Relaxed structures from a DFT study of an O vacancy near the interface of SiO2 on the polar faces of GaN

They can include metastable forms and reference structures, such as a clean host or a free molecule. Learned potentials proposed many of the starting structures, and made any amorphous part.

A reaction's end (Ga79H7N75O72Si33, charge +1), relaxed in r2SCAN:
266
Lattice="11.4786 0 0 -0.4415 11.4701 0 0.483 -0.349 25.1699" pbc="T T T"
N 8.441 7.244 0.499
N 2.278 8.871 0.467
N 4.559 11.091 0.647
N 9.37 4.217 0.681
N 6.244 4.896 0.716
N 3.232 5.794 0.67
N 0.109 6.511 0.7
N 5.405 8.062 0.721
N 1.876 0.486 0.817
N 1.01 3.506 0.821
N 10.703 9.604 0.809
N 7.719 10.388 0.838
N 10.308 1.226 0.886
N 7.182 1.935 0.87
N 4.109 2.742 0.955
Ga 8.003 5.462 1.263
Ga 1.864 7.07 1.288
Ga 10.242 7.768 1.255
Ga 4.058 9.369 1.316
Ga 6.728 0.131 1.378
Ga 3.713 0.899 1.362
Ga 8.958 2.46 1.422
Ga 2.77 4.031 1.408
Ga 11.11 4.764 1.356
Ga 5.012 6.227 1.359
Ga 7.205 8.585 1.357
Ga 1.004 10.138 1.36
Ga 0.558 1.74 1.49
Ga 5.877 3.205 1.518
Ga 9.443 10.932 1.495
N 8.05 5.519 3.245
N 1.888 7.064 3.249
N 10.243 7.8 3.235
N 6.74 0.139 3.34
N 3.665 0.91 3.333
N 2.761 4.006 3.341
N 11.137 4.745 3.305
N 4.982 6.275 3.299
N 7.184 8.56 3.292
N 4.074 9.326 3.27
N 1.011 10.094 3.291
N 0.577 1.702 3.404
N 8.94 2.459 3.37
N 5.861 3.211 3.427
N 9.41 10.871 3.411
Ga 0.106 6.54 3.911
Ga 8.501 7.279 3.944
Ga 5.411 8.059 3.945
Ga 1.902 0.406 3.981
Ga 10.28 1.198 4.024
Ga 7.182 1.919 4.009
Ga 4.075 2.704 3.998
Ga 0.996 3.499 3.99
Ga 9.365 4.259 3.959
Ga 6.309 5.014 3.981
Ga 3.214 5.789 3.951
Ga 2.329 8.829 3.96
Ga 10.725 9.563 3.958
Ga 7.626 10.343 3.982
Ga 4.535 11.105 3.977
N 1.887 0.394 5.924
N 7.168 1.928 5.941
N 4.07 2.707 5.945
N 0.993 3.476 5.918
N 9.365 4.256 5.906
N 6.299 5.014 5.924
N 3.224 5.776 5.891
N 0.12 6.534 5.875
N 8.501 7.288 5.9
N 5.421 8.059 5.905
N 2.338 8.839 5.907
N 10.74 9.569 5.902
N 7.63 10.336 5.93
N 4.538 11.103 5.932
N 10.281 1.178 5.964
Ga 8.933 2.465 6.541
Ga 11.142 4.741 6.534
Ga 1.9 7.045 6.516
Ga 10.265 7.801 6.545
Ga 6.75 0.142 6.577
Ga 3.645 0.908 6.564
Ga 0.588 1.688 6.572
Ga 5.852 3.228 6.559
Ga 2.745 4.006 6.561
Ga 8.048 5.518 6.596
Ga 4.979 6.28 6.582
Ga 7.185 8.558 6.579
Ga 4.106 9.321 6.583
Ga 1.006 10.094 6.589
Ga 9.409 10.834 6.552
N 1.927 7.047 8.439
N 6.761 0.142 8.529
N 3.639 0.906 8.512
N 0.604 1.673 8.525
N 8.918 2.457 8.466
N 5.841 3.232 8.504
N 2.715 4.014 8.498
N 11.138 4.718 8.475
N 4.986 6.274 8.541
N 10.261 7.801 8.493
N 7.195 8.558 8.54
N 9.433 10.816 8.497
N 8.03 5.51 8.556
N 4.124 9.317 8.553
N 1.013 10.095 8.56
Ga 10.265 1.178 9.023
Ga 0.157 6.523 9.009
Ga 7.162 1.952 9.137
Ga 4.046 2.733 9.071
Ga 9.37 4.222 9.136
Ga 4.542 11.135 9.133
Ga 1.904 0.401 9.238
Ga 0.974 3.463 9.194
Ga 6.262 4.987 9.248
Ga 3.212 5.774 9.188
Ga 8.511 7.283 9.203
Ga 5.457 8.028 9.215
Ga 2.332 8.797 9.153
Ga 10.743 9.546 9.215
Ga 7.673 10.344 9.171
N 10.232 1.185 10.899
N 0.224 6.522 10.873
N 3.985 2.761 10.954
N 7.126 1.956 11.085
N 9.356 4.205 11.074
N 3.227 5.764 11.11
N 2.373 8.798 11.102
N 7.741 10.366 11.115
N 4.535 11.151 11.113
N 0.901 3.43 11.217
N 8.511 7.262 11.178
N 5.484 8.048 11.238
N 1.928 0.404 11.294
N 6.215 4.956 11.261
N 10.788 9.486 11.252
Ga 4.129 9.342 11.491
Ga 11.106 4.842 11.611
Ga 6.8 0.158 11.701
Ga 3.747 1.047 11.744
Ga 0.432 1.573 11.716
Ga 8.921 2.416 11.675
Ga 5.719 3.119 11.728
Ga 10.348 7.594 11.677
Ga 9.538 10.908 11.681
Ga 2.717 3.999 11.805
Ga 8.017 5.445 11.78
Ga 1.893 6.996 11.796
Ga 7.276 8.613 11.88
Ga 1.091 10.031 11.927
Ga 4.911 6.264 11.973
O 10.633 6.037 13.065
O 10.976 0.336 13.188
O 4.887 2.03 13.204
H 2.734 3.938 13.33
H 1.684 6.914 13.305
O 6.665 -0.179 13.441
O 8.943 1.987 13.439
O 8.185 5.29 13.572
O 7.447 8.921 13.672
O 1.438 9.73 13.676
O 4.791 6.357 13.805
Si 9.835 0.926 14.257
Si 9.61 5.566 14.25
Si 7.106 10.338 14.388
O 8.522 11.108 14.747
Si 4.965 2.401 14.807
O 6.057 3.619 14.88
O 3.14 8.042 14.94
Si 2.384 9.469 14.936
O 3.567 10.6 14.896
O 10.15 4.24 14.976
Si 3.93 6.646 15.142
O 3.513 2.872 15.341
O 9.628 6.813 15.287
O 2.834 5.449 15.375
O 10.582 1.668 15.484
O 5.443 1.163 15.723
O 0.987 3.481 15.712
O 6.128 10.201 15.689
Si 10.896 3.193 15.949
Si 4.758 11.038 15.912
Si 2.505 3.977 15.958
O 7.365 5.831 16.044
Si 6.777 4.3 16.165
O 1.564 9.587 16.318
Si 8.52 6.93 16.442
O 4.787 6.774 16.559
O 7.907 3.285 16.709
O 8.19 8.51 16.663
O 10.512 9.853 16.846
O 5.625 4.422 17.309
O 4.244 10.735 17.421
O 10.352 3.34 17.489
Si 0.499 9.559 17.498
Si 9.029 9.641 17.477
O 2.648 4.021 17.552
O 8.117 10.966 17.669
Si 5.269 5.91 17.865
O 9.113 6.463 17.877
Si 8.819 3.194 18.054
O 0.531 8.11 18.265
O 0.912 10.727 18.571
O 6.593 6.413 18.711
O 8.561 1.809 18.832
Si 4.869 -0.174 18.914
Si 2.764 4.796 18.942
O 4.059 5.78 18.933
Si 8.002 0.306 18.973
O 9.399 9.202 19.005
O 6.406 0.251 19.117
O 3.964 1.151 19.117
O 8.357 4.351 19.105
Si 8.133 5.958 19.068
O 1.455 5.723 19.213
Si 0.975 7.227 19.548
O 3.984 10.072 19.946
O 2.947 3.608 20.015
Si 1.173 -0.168 20.079
O 2.295 7.974 20.171
O 1.721 1.327 20.332
Si 3.199 2.034 20.254
O 8.119 11.057 20.327
Si 9.423 10.111 20.353
O 8.603 6.622 20.462
O 10.668 11.138 20.492
O 11.245 7.126 20.643
Si 2.812 9.359 20.779
O 1.607 10.351 21.081
Si 9.777 7.369 21.289
O 4.157 1.987 21.548
O 9.496 8.957 21.47
H 3.772 7.932 22.365
O 3.28 8.785 22.374
O 5.242 -0.204 22.524
Si 4.903 1.343 22.823
O 9.667 6.792 22.83
O 6.096 2.211 23.502
O 4.95 4.547 23.466
O 11.076 4.613 23.523
O 2.37 5.215 23.473
O 1.105 7.718 23.508
O 9.76 2.271 23.595
O 8.358 4.49 23.62
O 6.925 6.683 23.629
O 1.101 1.148 23.681
O 4.327 7.042 23.729
O 8.254 8.663 23.801
Ga 5.571 10.248 23.804
O 1.887 10.263 23.756
O 9.855 10.703 23.788
O 7.204 11.092 23.769
O 3.673 1.188 23.932
Ga 6.604 3.98 23.933
Ga 0.755 5.933 23.922
Si 8.509 7.071 23.93
Si 2.265 8.717 23.901
Si 9.784 3.811 24.029
Ga 10.836 0.932 24.09
Si 3.819 5.47 24.054
Si 5.774 7.78 24.122
Si 2.347 0.34 24.238
Si 8.415 10.191 24.24
H 7.604 1.555 25.014
H 1.491 3.097 24.968
H 11.116 9.373 24.963
H 4.649 2.395 25.109

A reaction's end (Ga79H7N75O72Si33, charge +1), relaxed in r2SCAN:
266
Lattice="11.4786 0 0 -0.4415 11.4701 0 0.483 -0.349 25.1699" pbc="T T T"
N 2.288 8.86 0.43
N 8.43 7.22 0.494
N 4.567 11.094 0.611
N 9.36 4.19 0.68
N 6.233 4.881 0.722
N 3.212 5.752 0.684
N 0.098 6.488 0.684
N 5.402 8.04 0.669
N 1.859 0.466 0.828
N 0.992 3.476 0.825
N 10.687 9.569 0.808
N 7.699 10.361 0.825
N 10.29 1.191 0.881
N 7.174 1.918 0.878
N 4.09 2.724 0.946
Ga 10.24 7.739 1.25
Ga 11.104 4.747 1.347
Ga 7.998 5.435 1.264
Ga 1.854 7.064 1.257
Ga 7.195 8.557 1.343
Ga 4.03 9.332 1.26
Ga 1.002 10.097 1.321
Ga 6.751 0.118 1.412
Ga 3.67 0.899 1.36
Ga 8.959 2.438 1.427
Ga 2.743 4.007 1.418
Ga 4.981 6.192 1.368
Ga 0.537 1.714 1.49
Ga 5.859 3.188 1.518
Ga 9.438 10.897 1.488
N 8.041 5.5 3.242
N 1.88 7.049 3.232
N 10.232 7.779 3.229
N 4.073 9.318 3.222
N 6.731 0.122 3.344
N 3.659 0.891 3.32
N 2.75 3.983 3.347
N 11.129 4.727 3.3
N 4.971 6.262 3.296
N 7.172 8.541 3.276
N 1.003 10.074 3.272
N 0.564 1.682 3.404
N 8.932 2.44 3.372
N 5.85 3.193 3.424
N 9.397 10.849 3.403
Ga 3.197 5.773 3.945
Ga 0.101 6.523 3.902
Ga 8.493 7.261 3.939
Ga 5.399 8.049 3.934
Ga 2.322 8.815 3.936
Ga 10.722 9.543 3.947
Ga 1.888 0.381 3.969
Ga 10.27 1.174 4.024
Ga 7.174 1.908 4.013
Ga 4.064 2.686 4.001
Ga 0.982 3.479 3.99
Ga 9.36 4.242 3.958
Ga 6.3 4.999 3.98
Ga 7.622 10.318 3.983
Ga 4.522 11.084 3.972
N 1.88 0.38 5.913
N 7.159 1.914 5.94
N 4.062 2.692 5.943
N 0.984 3.462 5.917
N 9.357 4.244 5.903
N 6.29 5.001 5.919
N 3.216 5.762 5.884
N 0.113 6.521 5.867
N 8.491 7.276 5.893
N 5.411 8.049 5.892
N 2.335 8.827 5.888
N 10.733 9.556 5.893
N 7.621 10.322 5.926
N 4.53 11.089 5.922
N 10.272 1.162 5.962
Ga 8.926 2.452 6.541
Ga 11.134 4.73 6.531
Ga 1.893 7.035 6.506
Ga 10.258 7.789 6.539
Ga 6.741 0.128 6.577
Ga 3.636 0.893 6.563
Ga 0.581 1.673 6.569
Ga 5.843 3.215 6.56
Ga 2.736 3.993 6.558
Ga 8.041 5.506 6.593
Ga 4.97 6.269 6.577
Ga 7.175 8.544 6.576
Ga 4.097 9.309 6.579
Ga 1 10.08 6.58
Ga 9.403 10.818 6.552
N 1.921 7.041 8.429
N 6.753 0.133 8.527
N 3.633 0.896 8.508
N 0.597 1.663 8.52
N 8.911 2.449 8.463
N 5.834 3.223 8.501
N 2.709 4.005 8.495
N 11.132 4.71 8.47
N 4.979 6.267 8.535
N 10.254 7.793 8.487
N 7.188 8.551 8.534
N 4.117 9.311 8.546
N 9.426 10.805 8.495
N 8.023 5.503 8.552
N 1.007 10.087 8.552
Ga 10.259 1.169 9.021
Ga 0.151 6.515 9.002
Ga 7.155 1.944 9.139
Ga 4.04 2.723 9.072
Ga 9.364 4.216 9.134
Ga 2.325 8.79 9.149
Ga 4.535 11.126 9.136
Ga 1.897 0.392 9.236
Ga 0.966 3.454 9.192
Ga 6.256 4.978 9.244
Ga 3.204 5.767 9.184
Ga 8.503 7.278 9.202
Ga 5.451 8.022 9.213
Ga 10.739 9.537 9.214
Ga 7.665 10.336 9.173
N 10.225 1.18 10.895
N 0.221 6.518 10.864
N 3.981 2.755 10.955
N 7.119 1.953 11.085
N 9.35 4.203 11.07
N 3.221 5.761 11.105
N 2.367 8.795 11.096
N 7.735 10.362 11.117
N 4.529 11.146 11.118
N 0.894 3.425 11.212
N 8.504 7.265 11.175
N 5.48 8.048 11.229
N 1.923 0.402 11.287
N 6.212 4.95 11.252
N 10.786 9.483 11.253
Ga 4.122 9.335 11.494
Ga 11.101 4.839 11.606
Ga 6.796 0.156 11.707
Ga 0.426 1.567 11.717
Ga 8.916 2.413 11.672
Ga 5.714 3.115 11.736
Ga 10.345 7.589 11.675
Ga 9.533 10.904 11.683
Ga 3.742 1.044 11.751
Ga 2.712 3.994 11.802
Ga 8.012 5.446 11.776
Ga 1.888 6.994 11.792
Ga 7.269 8.613 11.891
Ga 1.092 10.031 11.929
Ga 4.912 6.262 11.96
O 10.629 6.046 13.052
O 10.977 0.34 13.184
O 4.881 2.049 13.219
H 2.725 3.93 13.326
H 1.675 6.935 13.301
O 8.946 1.994 13.436
O 6.663 -0.157 13.451
O 8.181 5.315 13.567
O 7.423 8.939 13.682
O 1.479 9.78 13.675
O 4.826 6.365 13.784
Si 9.607 5.583 14.244
Si 9.839 0.936 14.256
Si 7.098 10.359 14.403
O 8.526 11.118 14.746
Si 4.972 2.43 14.824
O 6.076 3.641 14.877
O 3.198 8.087 14.883
Si 2.411 9.499 14.944
O 10.145 4.249 14.956
O 3.569 10.651 14.957
Si 3.958 6.678 15.112
O 2.838 5.5 15.318
O 9.645 6.83 15.278
O 3.53 2.926 15.363
O 10.597 1.686 15.472
O 0.995 3.514 15.669
O 6.132 10.242 15.715
O 5.449 1.203 15.753
Si 10.909 3.214 15.93
Si 2.502 4.042 15.932
O 7.396 5.847 16.046
Si 4.766 11.079 15.971
Si 6.795 4.319 16.166
O 1.579 9.553 16.32
Si 8.547 6.951 16.445
O 4.814 6.799 16.527
O 7.92 3.298 16.708
O 8.219 8.531 16.665
O 10.545 9.862 16.879
O 5.64 4.453 17.304
O 10.372 3.368 17.47
O 2.601 4.156 17.522
Si 0.541 9.584 17.527
Si 9.059 9.652 17.498
O 4.268 10.78 17.484
O 8.153 10.981 17.686
Si 5.297 5.952 17.846
O 9.147 6.485 17.877
Si 8.844 3.216 18.045
O 0.583 8.17 18.342
O 0.958 10.783 18.557
O 6.626 6.445 18.689
O 8.601 1.833 18.829
Si 2.777 4.89 18.928
O 4.087 5.85 18.91
Si 4.913 -0.186 19.003
Si 8.044 0.33 18.987
O 9.405 9.2 19.027
O 6.451 0.276 19.148
O 8.378 4.373 19.094
Si 8.159 5.981 19.062
O 4.008 1.142 19.247
O 1.5 5.817 19.286
Si 1.03 7.319 19.647
O 2.972 3.663 19.947
O 4.079 10.049 20.019
Si 1.233 -0.129 20.073
Si 3.147 2.097 20.241
O 1.657 1.424 20.254
O 2.287 8.075 20.338
O 8.187 11.105 20.343
Si 9.458 10.116 20.369
O 8.617 6.626 20.47
O 10.745 11.081 20.521
O 11.251 7.166 20.685
Si 2.922 9.418 20.975
O 1.756 10.53 21.093
Si 9.779 7.387 21.3
O 9.462 8.966 21.498
O 3.981 2.15 21.629
O 5.303 -0.043 22.368
O 3.338 9.001 22.528
Si 4.805 1.441 22.784
O 9.671 6.798 22.844
O 4.924 4.478 23.483
O 11.049 4.584 23.516
O 2.329 5.059 23.522
O 1.162 7.639 23.463
H 5.698 8.9 23.479
O 6.027 2.193 23.554
O 9.738 2.219 23.608
O 8.347 4.422 23.611
O 6.951 6.551 23.604
O 1.085 1.176 23.701
O 7.249 11.105 23.729
O 4.292 6.939 23.758
O 8.141 8.618 23.803
Si 2.292 8.714 23.779
O 9.847 10.641 23.794
O 3.668 1.022 23.931
Ga 6.594 3.971 23.945
Ga 0.752 5.897 23.893
Si 8.51 7.041 23.931
O 1.6 10.19 23.859
Ga 5.502 10.756 23.885
Si 9.776 3.765 24.025
Ga 10.823 0.882 24.082
Si 3.775 5.391 24.059
Si 5.747 7.528 24.108
Si 2.274 0.271 24.238
Si 8.402 10.139 24.231
H 7.63 1.551 25.022
H 1.481 3.071 24.972
H 11.129 9.338 24.961
H 4.648 2.394 25.101

A reaction's end (Ga79H7N75O72Si33, charge +1), relaxed in r2SCAN:
266
Lattice="11.4786 0 0 -0.4415 11.4701 0 0.483 -0.349 25.1699" pbc="T T T"
N 2.274 8.9 0.442
N 8.418 7.208 0.486
N 4.537 11.099 0.631
N 9.362 4.244 0.727
N 6.238 4.893 0.738
N 3.219 5.791 0.685
N 0.109 6.534 0.708
N 5.399 8.063 0.71
N 1.848 0.514 0.824
N 0.989 3.522 0.834
N 10.679 9.611 0.794
N 7.702 10.355 0.818
N 10.273 1.247 0.873
N 7.167 1.933 0.873
N 4.083 2.748 0.954
Ga 10.23 7.778 1.242
Ga 3.685 0.9 1.349
Ga 7.988 5.467 1.339
Ga 1.868 7.112 1.275
Ga 7.188 8.552 1.342
Ga 4.032 9.374 1.297
Ga 0.999 10.141 1.316
Ga 6.699 0.121 1.364
Ga 8.936 2.469 1.444
Ga 2.749 4.042 1.419
Ga 11.121 4.795 1.381
Ga 4.984 6.242 1.363
Ga 0.532 1.754 1.49
Ga 5.848 3.19 1.529
Ga 9.435 10.938 1.479
N 1.88 7.074 3.246
N 10.227 7.803 3.226
N 6.73 0.138 3.326
N 3.653 0.913 3.327
N 11.127 4.754 3.321
N 8.034 5.519 3.284
N 4.973 6.275 3.301
N 7.176 8.556 3.278
N 4.066 9.329 3.261
N 0.997 10.099 3.27
N 0.556 1.708 3.405
N 8.925 2.465 3.382
N 5.846 3.21 3.431
N 2.748 4.008 3.35
N 9.394 10.877 3.393
Ga 0.1 6.554 3.91
Ga 5.399 8.064 3.94
Ga 2.316 8.841 3.95
Ga 10.718 9.569 3.942
Ga 1.886 0.405 3.967
Ga 10.267 1.197 4.025
Ga 7.166 1.915 4.011
Ga 4.057 2.701 4.002
Ga 0.985 3.501 3.996
Ga 9.36 4.26 3.979
Ga 6.286 5.012 3.998
Ga 3.199 5.795 3.95
Ga 8.493 7.289 3.955
Ga 7.615 10.341 3.971
Ga 4.522 11.105 3.968
N 1.877 0.396 5.915
N 7.157 1.926 5.941
N 4.061 2.707 5.947
N 0.984 3.477 5.922
N 9.357 4.256 5.917
N 6.287 5.012 5.933
N 3.215 5.777 5.891
N 0.111 6.538 5.874
N 8.492 7.29 5.905
N 5.413 8.059 5.901
N 2.33 8.843 5.9
N 10.729 9.572 5.89
N 7.62 10.336 5.92
N 4.53 11.104 5.924
N 10.27 1.177 5.963
Ga 8.922 2.462 6.543
Ga 11.136 4.745 6.535
Ga 1.893 7.05 6.511
Ga 10.258 7.806 6.543
Ga 9.399 10.832 6.549
Ga 6.74 0.139 6.575
Ga 3.634 0.905 6.56
Ga 0.579 1.687 6.569
Ga 5.841 3.224 6.564
Ga 2.737 4.008 6.561
Ga 8.039 5.52 6.6
Ga 4.968 6.282 6.584
Ga 7.174 8.56 6.579
Ga 4.097 9.323 6.577
Ga 0.996 10.096 6.581
N 1.922 7.047 8.433
N 6.755 0.139 8.527
N 3.634 0.904 8.508
N 0.597 1.671 8.521
N 8.911 2.454 8.465
N 5.835 3.228 8.506
N 2.71 4.013 8.498
N 11.133 4.717 8.474
N 4.979 6.274 8.541
N 10.254 7.801 8.491
N 7.189 8.558 8.539
N 4.119 9.317 8.547
N 9.425 10.813 8.493
N 8.023 5.51 8.557
N 1.006 10.095 8.553
Ga 10.26 1.175 9.02
Ga 0.152 6.523 9.003
Ga 7.156 1.948 9.14
Ga 4.04 2.73 9.072
Ga 9.365 4.22 9.132
Ga 2.326 8.797 9.146
Ga 4.536 11.133 9.133
Ga 1.899 0.399 9.234
Ga 0.969 3.46 9.19
Ga 6.255 4.984 9.246
Ga 3.205 5.773 9.186
Ga 8.505 7.283 9.203
Ga 5.451 8.029 9.214
Ga 10.739 9.545 9.212
Ga 7.666 10.342 9.172
N 10.229 1.18 10.895
N 0.223 6.519 10.865
N 3.982 2.757 10.954
N 7.123 1.951 11.087
N 9.354 4.199 11.066
N 3.221 5.761 11.107
N 2.369 8.795 11.093
N 7.737 10.362 11.116
N 4.533 11.147 11.114
N 0.899 3.424 11.21
N 8.508 7.26 11.178
N 5.481 8.047 11.234
N 10.788 9.482 11.25
N 1.926 0.402 11.286
N 6.212 4.951 11.256
Ga 4.123 9.338 11.489
Ga 11.105 4.836 11.599
Ga 6.797 0.154 11.707
Ga 3.744 1.043 11.747
Ga 0.43 1.567 11.71
Ga 8.92 2.411 11.673
Ga 5.716 3.113 11.729
Ga 10.347 7.589 11.671
Ga 9.536 10.903 11.678
Ga 2.714 3.995 11.802
Ga 8.015 5.44 11.771
Ga 1.889 6.996 11.791
Ga 7.272 8.611 11.885
Ga 1.093 10.03 11.921
Ga 4.91 6.261 11.963
O 10.64 6.022 13.052
O 10.981 0.326 13.18
O 4.88 2.01 13.204
H 2.727 3.933 13.327
H 1.677 6.928 13.3
O 6.672 -0.174 13.45
O 8.952 1.981 13.437
O 8.193 5.27 13.559
O 7.437 8.921 13.678
O 1.48 9.754 13.665
O 4.803 6.351 13.791
Si 9.618 5.552 14.235
Si 9.845 0.918 14.251
Si 7.109 10.341 14.397
O 8.533 11.101 14.746
Si 4.97 2.385 14.807
O 6.073 3.598 14.855
O 3.158 8.044 14.924
Si 2.411 9.477 14.934
O 3.596 10.601 14.922
O 10.156 4.232 14.973
Si 3.942 6.645 15.126
O 3.525 2.875 15.337
O 9.637 6.812 15.255
O 2.842 5.452 15.357
O 10.602 1.66 15.471
O 5.45 1.165 15.744
O 1 3.482 15.697
O 6.149 10.213 15.711
Si 10.912 3.185 15.937
Si 2.516 3.983 15.948
O 7.392 5.8 16.023
Si 4.774 11.039 15.953
Si 6.796 4.272 16.142
O 1.582 9.595 16.307
Si 8.54 6.905 16.421
O 4.811 6.765 16.535
O 7.918 3.247 16.688
O 8.207 8.478 16.674
O 10.537 9.81 16.856
O 5.643 4.406 17.282
O 10.366 3.321 17.477
O 2.654 4.039 17.54
Si 0.54 9.578 17.506
Si 9.059 9.6 17.485
O 4.264 10.731 17.461
O 8.15 10.923 17.688
Si 5.293 5.898 17.836
O 9.15 6.415 17.842
Si 8.834 3.157 18.029
O 0.625 8.155 18.308
O 0.907 10.792 18.538
O 6.627 6.398 18.668
O 8.594 1.775 18.82
Si 2.796 4.804 18.935
O 4.1 5.772 18.915
Si 4.893 -0.217 18.977
Si 8.025 0.277 18.977
Si 8.152 5.915 19.017
O 9.431 9.155 19.02
O 6.436 0.231 19.134
O 8.36 4.31 19.079
O 3.992 1.115 19.192
O 1.51 5.753 19.218
Si 1.079 7.265 19.584
O 2.969 3.608 19.994
O 4.05 10.036 20.007
Si 1.222 -0.167 20.074
O 1.713 1.352 20.338
Si 3.204 2.039 20.275
O 2.348 7.981 20.287
Si 9.459 10.095 20.339
O 8.16 11.038 20.336
O 8.631 6.568 20.416
O 10.718 11.077 20.517
O 11.286 7.127 20.618
Si 2.908 9.351 20.943
O 1.675 10.383 21.048
Si 9.818 7.287 21.224
O 9.47 8.895 21.461
O 4.138 2.058 21.592
O 5.315 -0.128 22.488
O 3.312 8.97 22.493
Si 4.898 1.377 22.835
O 9.678 6.75 22.762
H 8.896 8.799 22.769
O 6.096 2.259 23.538
O 4.944 4.584 23.452
O 2.363 5.157 23.503
O 1.115 7.729 23.483
O 9.655 2.393 23.624
O 11.096 4.659 23.563
O 6.898 6.775 23.569
O 1.062 1.239 23.713
O 8.504 8.644 23.705
O 9.797 10.804 23.749
O 7.176 11.037 23.749
O 8.409 4.808 23.753
O 4.286 7.047 23.798
Si 2.296 8.763 23.785
Ga 5.516 10.23 23.757
O 1.656 10.265 23.834
O 3.657 1.131 23.925
Ga 0.803 5.979 23.929
Si 8.505 6.697 23.901
Ga 6.549 4.021 24.002
Ga 10.781 1.028 24.078
Si 9.812 3.909 24.109
Si 3.804 5.495 24.06
Si 5.702 7.795 24.105
Si 2.281 0.348 24.235
Si 8.408 10.209 24.264
H 11.132 9.366 24.946
H 7.587 1.57 25.018
H 1.477 3.121 24.98
H 4.616 2.404 25.108
